Computed values

1. LuLiS2 [No. 166]: a calculation of effective masses (r2SCAN on HSE06's structure, without spin-orbit coupling) direction-averaged hole mass 0.92 m_e, electron density-of-states effective mass 1.18 m_e, minimum directional electron effective mass 0.42 m_e, effective electron mass m_n* in the direction of largest mass 0.57 m_e, energy of the next band above the CBM at the same k-point, relative to the CBM 3.22 eV, hole DOS mass 2.46 m_e